Simulation summary

crystal & space group & theory & result \\
\hline
In$_2$Y & P4/nmm, No. 129 & PBEsol & density of states within about 0.4 eV of the Fermi level 0.580 states/eV per atom \\
Ti$_2$SrCaO$_6$ & Pmm2, No. 25 & r²SCANh & calculated smallest direct gap 3.662 eV \\